Calculated properties

When ruthenium impurity at the CSL Σ5 (310)[001] symmetric tilt boundary in fcc rhodium (Rh-site substitution at the loosest site, GB area per solute 0.91 nm²) is calculated with r2SCAN (remark: this method missed its lab check), the segregation energy from a substitutional site in bulk Rh (negative if bound) is 0.27 eV.